Calculated properties

## orthorhombic PTeCl₉ [Ima2]
HSE06 results
calculated least direct gap: 2.91 eV

## Sc3W2NiSi3 [Amm2]
PBE results
net moment: 0.00 μB per atom